With DFT (r2SCAN), we obtain for Mn₃Co₃B₂C (space group No. 174) a calculated Eg of 0.00 eV.